Calculated properties

| crystal | symmetry | case | method | remark | surface energy [J/m2] | lab value |
|---|---|---|---|---|---|---|
| rock salt titanium mononitride(110) surface | Fm3̄m, cubic | 7.5 Å film | PBE | - | 2.7 | - |
| molybdenum monocarbide(101̄0) surface | P6₃/mmc, hexagonal | 10.0 Å film | PBEsol | - | 2.5 | - |
| Sc₃InN₄(010) surface | C2/m, monoclinic | 6.5 Å film | optB88-vdW | doubtful: it includes the strain energy of another functional's geometry | 2.5 | - |
| HfZrCO(112̄0) surface | R3m, rhombohedral | 6.5 Å film | r2SCAN | doubtful: it includes the strain energy of another functional's geometry | 2.8 | - |
| Zr₃CN(0001) surface | R3̄, rhombohedral | 21.1 Å film | PBE | doubtful: it includes the strain energy of another functional's geometry | 2.9 | - |
| alpha-quartz silicon dioxide(0001) surface | - | 9.1 Å film | PBEsol | - | 2.4 | SiO2 (quartz, P3121): mean surface energy 0.78 J/m² (powder) |
| GaAlSb₂(112̄0) surface | P3m1, trigonal | 11.0 Å film | RPBE | doubtful: it includes the strain energy of another functional's geometry | 0.3 | - |
| rhodium monogermanide(001) surface | Pnma, orthorhombic | 12.9 Å film | CHGNet 0.3.0 (machine-learned potential) | - | 0.8 | - |
| rutile germanium oxide(001) surface | - | 5.8 Å film | MACE-MPA-0+D3(BJ) (machine-learned potential) | - | 1.3 | - |
| MnFe(110) surface | Pm3̄m, cubic | 9.7 Å film | LDA | doubtful | 3.1 | - |
| Mo3TlTe3 | P63/m | (0001) surface, 6.9 Å film | PBE | - | 0.7 | - |
| TlIn(110) surface | Imma, orthorhombic | 5.6 Å film | MACE-MPA-0 (machine-learned potential) | - | 0.3 | - |
| TiPtSi(110) surface | F4̄3m, cubic | 10.4 Å film | SCAN | doubtful: it includes the strain energy of another functional's geometry | 2.4 | - |
| MgScAlO₄(112̄0) surface | R3m, rhombohedral | 4.9 Å film | MACE-MPA-0+D3(BJ) (machine-learned potential) | - | 1.6 | - |
| InBP2 | R3m | (11-20) surface, 3.6 Å film | optB88-vdW | doubtful: it includes the strain energy of another functional's geometry | 0.2 | - |
| Nb₄Ta₂C₃(100) surface | C2/m, monoclinic | 8.1 Å film | PBE | - | 3.5 | - |